Calculated properties

compound & case & method & vibrational frequency of Cl in the fixed host (lowest of three modes) [cm⁻¹] & vibrational frequency of Cl in the fixed host (middle of three modes) [cm⁻¹] & vibrational frequency of Cl in the fixed host (highest of three modes) [cm⁻¹] \\
\hline
Cl adatom on Ru(10$\bar{1}$1) & Cl at its most stable site, 1.5 atoms/nm² & rev-vdW-DF2 & 121 & 136 & 255 \\